1. α-Al2O3 (R-3c), Hf on Al's site next to Zn on Al's site, charge +1, spin 1/2, about C1 symmetry: HSE06 (remark: HSE06, which gave the structure, may spread the hole too far) net spin on all the Al atoms -0.02 electrons, net spin on all the Hf atoms 0.00 electrons, net spin on all the O atoms 0.91 electrons, net spin on all the Zn atoms 0.10 electrons